DFT results

- Na4Sb2O5 (P1): DFT-r2SCAN theoretical density 3.95 g/cc, E_compound − E_competing phases 70 meV per atom, cohesive energy E_c 3.77 eV per atom